- F$_6$ThTl$_2$ (P-62m): hybrid DFT (HSE06) theoretical smallest direct gap 4.77 eV, theoretical SOC-corrected band gap 4.61 eV, theoretical lowest direct bandgap including spin-orbit interaction 4.61 eV